First-principles data

InB<sub>3</sub>P<sub>2</sub>Sb<sub>2</sub> in #115 was studied in r²SCAN, where its cell volume per atom equals 18 A^3/atom.
In<sub>2</sub>HfY<sub>2</sub> in #71 was studied in LAK (remark: doubtful: it includes the strain energy of another functional's geometry), where its formation enthalpy equals -0.3 eV per atom.